{"compound": "reaction Ru(CH3)Cp(CO)2* → Ru(cyclo[CCHCHCHCH])(CH3)(CO)2* + H* on Ru(0001) precovered with 7.5 CO per nm²", "system": "1.59 nm² cell", "method": "harmonic transition-state theory on r²SCAN+rVV10//rev-vdW-DF2", "remark": "the same calculation in rev-vdW-DF2 missed its lab check on clean surfaces' barriers; may be too fast, as any rise to the separated fragments isn't counted", "lg(k_fwd/s⁻¹) at 200 °C": 7.1, "lg(k_fwd/s⁻¹) at 300 °C": 8.1, "lg(k_fwd/s⁻¹) at 400 °C": 8.9, "base-10 logarithm of the reaction probability per incident gas molecule at 300 °C, if not blocked by the layer": 0.0}
{"compound": "surface reaction HCOOH_ads → HCOO_ads + H_ads on Mo(321) with 6.3 × 10¹⁴ cm⁻² of preadsorbed Br", "system": "1.11 nm² cell", "method": "harmonic transition-state theory on r²SCAN+rVV10//rev-vdW-DF2", "remark": "the same calculation in rev-vdW-DF2 missed its lab check on clean surfaces' barriers", "lg(k_fwd/s⁻¹) at 200 °C": 10.4, "lg(k_fwd/s⁻¹) at 300 °C": 11.0, "lg(k_fwd/s⁻¹) at 400 °C": 11.4, "log10 of the reverse rate constant in s⁻¹ at 300 °C, per site at unit coverages": 0.9}
{"compound": "the reaction Al(N(CH3)2)2(dmap)* → Al(N(CH3)2)2* + dmap* on Al-terminated NiAl(100)", "system": "dmap: 1-dimethylamino-2-propoxide", "method": "harmonic transition-state theory on rev-vdW-DF2", "remark": "this method missed its lab check on barriers", "lg(k_fwd/s⁻¹) at 200 °C": 8.8, "lg(k_fwd/s⁻¹) at 300 °C": 9.6, "lg(k_fwd/s⁻¹) at 400 °C": 10.1, "log10 of the reverse rate constant in s⁻¹ at 300 °C, per site at unit coverages": 6.8, "log10 of the reaction probability per incident gas molecule at 300 °C": 0.0}
{"compound": "reaction Rh(EtCp)(cod)* + O* → Rh(EtCp)* + cyclo[CH(O)CH2CH2CHCHCH2CH2CH]* on Rh(100)", "system": "cod: 1,5-cyclooctadiene", "method": "harmonic transition-state theory on optB88-vdW//rev-vdW-DF2", "remark": "the same calculation in rev-vdW-DF2 missed its lab check on barriers; an adsorbed state has a lower form, perhaps behind a barrier; only an estimate, as no saddle converged", "log10 of the forward rate constant in s⁻¹ at 200 °C, per site at unit coverages": -22.3, "log10 of the forward rate constant in s⁻¹ at 300 °C, per site at unit coverages": -16.0, "log10 of the forward rate constant in s⁻¹ at 400 °C, per site at unit coverages": -11.7}
{"compound": "reaction Cu(P(CH3)3)(Cp)* → Cu(P(CH3)3)* + (Cp)* on Al-terminated θ-CuAl2(001) precovered with 6.0 C2H5 per nm²", "system": "1.83 nm² cell", "method": "harmonic transition-state theory on optB88-vdW//rev-vdW-DF2", "remark": "the same calculation in rev-vdW-DF2 missed its lab check on clean surfaces' barriers; the surface itself rearranges; it may split as it lands; the saddle has no imaginary mode on a rigid slab; the layer rearranges into a higher form than its reference, and a lower one may exist; the search may have missed a lower arrangement of the layer; getting through the layer probably has a higher barrier; may be too fast, as any rise to the separated fragments isn't counted", "lg(k_fwd/s⁻¹) at 200 °C": -12.6, "lg(k_fwd/s⁻¹) at 300 °C": -8.8, "lg(k_fwd/s⁻¹) at 400 °C": -6.1}
{"compound": "the reaction Si(CH3)3(OH)* → Si(CH3)2(OH)* + CH3* on W(110)", "method": "harmonic transition-state theory on r²SCAN+rVV10//rev-vdW-DF2", "remark": "the same calculation in rev-vdW-DF2 missed its lab check on barriers", "lg(k_fwd/s⁻¹) at 200 °C": 3.8, "lg(k_fwd/s⁻¹) at 300 °C": 5.1, "lg(k_fwd/s⁻¹) at 400 °C": 6.1, "log10 of the reverse rate constant in s⁻¹ at 300 °C, per site at unit coverages": -5.1, "log10 of the reaction probability per incident gas molecule at 300 °C": -1.4}
{"compound": "elementary step SiH3CH3* → SiH2CH3* + H* on the Co/Si-terminated CoSi(100) surface precovered by 1.3 iPr-amd nm⁻²", "system": "1.56 nm² cell, iPr-amd: N,N'-diisopropylacetamidinate", "method": "harmonic transition-state theory on RPBE//rev-vdW-DF2", "remark": "it may split as it lands", "lg(k_fwd/s⁻¹) at 200 °C": 11.5, "lg(k_fwd/s⁻¹) at 300 °C": 11.8, "lg(k_fwd/s⁻¹) at 400 °C": 12.0}
{"compound": "dissociation of adsorbed Ir(acac)(CO)2 into adsorbed Ir(acac)(CO) and CO on Ir(111) holding 23.0 B adatoms per nm²", "system": "1.61 nm² cell, acac: acetylacetonate", "method": "harmonic transition-state theory on optB88-vdW//rev-vdW-DF2", "remark": "the same calculation in rev-vdW-DF2 missed its lab check on clean surfaces' barriers; the layer has a lower arrangement that the search missed; the barrier may be far too high, as the path may not begin at the reactant's lowest pose; the surface itself rearranges; the search may have missed a lower arrangement of the layer; may be too fast, as any rise to the separated fragments isn't counted", "lg(k_fwd/s⁻¹) at 200 °C": 7.8, "lg(k_fwd/s⁻¹) at 300 °C": 8.9, "lg(k_fwd/s⁻¹) at 400 °C": 9.8, "log10 of the reaction probability per incident gas molecule at 300 °C": 0.0}